Computed values

We ran Boltzmann equation in r2SCAN+rVV10 on Mg2Al2Se5 (P-3m1) and found that its Wigner coherence term as a fraction of the total lattice thermal conductivity at 300 K (r2SCAN, Boltzmann transport) is 1.97 %, its κph anisotropy ratio (max/min, 300 K, r2SCAN-BTE) is 7.83, its minimum over directions of the lattice thermal conductivity κl at 300 K from r2SCAN Boltzmann transport is 1.07 W/(m·K), its average frequency-normalised phonon linewidth at 300 K (Boltzmann transport, r2SCAN) is 1.92 % and its average lattice thermal conductivity at 300 K (r2SCAN, dispersion-corrected for layered and chain structures) is 5.94 W/(m·K).